r2SCAN+rVV10 gives an α-In2Se3-type monolayer of Ga2S3 (at -2% biaxial strain, in a form with sixfold metals and the middle anion moved along a lattice vector, on the polar form's lattice) (remark: not checked against measurements) an energy relative to the polar form of 124.59 meV per 5-atom cell.
r2SCAN meta-GGA gives an α-In2Se3-type monolayer of In2Se3 (at -4% biaxial strain, in a form that is polar, but stacked as AbBaC, on the polar form's lattice) (remark: not checked against measurements) an energy relative to the polar form of 12.51 meV per 5-atom cell.